DFT results

- zinc-blende GaAs, arsenic–beryllium defect pair (As_Ga–Be_Ga), lowest-energy configuration for each charge state: DFT-r2SCAN relaxation volume (charge +1, Fermi level at the valence band top) -7.4 Å³, relaxation volume (charge +1, Fermi level at the conduction band bottom) 10.3 Å³, slope of the formation energy with tensile biaxial strain in the (001) plane (charge +1, Fermi level at the valence band top, minimum over orientations) 36 meV/%, slope of the formation energy with tensile biaxial strain in the (001) plane (charge +1, Fermi level at the valence band top, maximum over orientations) 42 meV/%, slope of the formation energy with tensile strain under uniaxial stress along [110] (charge +1, Fermi level at the valence band top, minimum over orientations) 17 meV/%, slope of the formation energy with tensile strain under uniaxial stress along [110] (charge +1, Fermi level at the valence band top, maximum over orientations) 21 meV/%
- a-In-Ga-O (cation ratio In:Ga = 2:1), O atom (neighbours Ga at 1.86 Å (which has 4 O), In at 2.11 Å (5 O), In at 2.11 Å (6 O); 2.78 Å from the defect) at an O vacancy (charge +2; the missing O was bonded to 3 In and 1 Ga; nearest metals In at 2.4 Å, Ga at 2.5 Å, In at 2.5 Å, In at 2.6 Å and Ga at 3.3 Å): r2SCAN ΔSCF (remark: not checked against measurements; a learned potential made the glass; includes a lasting rearrangement of the glass; without the cell's charged background, about 0.2 eV higher per unit of positive charge) core-level O 1s binding-energy shift (relative to its element's mean in the defect-free film) 0.47 eV